Computed values

## Al$_{4}$NbO$_{10}$Zr in #38
r2SCAN meta-GGA results
enthalpy of formation: -3.22 eV per atom